Computed values

Within rev-vdW-DF2, the band of the bend of OH bonded to Si (one mode per cell) at the reacting site after the step O-H* + Hf(NEt2)4 → O-Hf(NEt2)3* + HNEt2 on OH-terminated α-cristobalite SiO2(101) with 4.9 single Si-OH groups per nm² (1.6 nm² per periodic cell) (remark: not checked against measurements; the product may have lower forms) is found to have a surface-normal component of the infrared intensity per cell of 18 km/mol.